Computed values

Calculations on TiSi3C4 [Amm2] (+1% biaxial strain in the (001) plane) with M08-SO yield a computed band gap Eg of 4.91 eV.
With LDA, we obtain for In2LuAlSe6 [R3] a computed band gap Eg of 0.61 eV.
Calculations on Na2SrSnBr6 [R3] (lattice fixed to that of Na2CaSnBr6) with rev-vdW-DF2 yield a computed band gap Eg of 3.37 eV.
Calculations on TiHfS3Se [P3m1] with HSE06 yield a computed band gap Eg of 0.65 eV.